Calculations on Se3 Sn2 Te3 Ti1 (space group P1, triclinic) with DFT-HSE06 (remark: doubtful: it includes the strain energy of another functional's geometry) yield an alloy formation enthalpy from the P-31m parent compounds Sn2TiSe6 and Sn2TiTe6 of 2.384 meV/atom.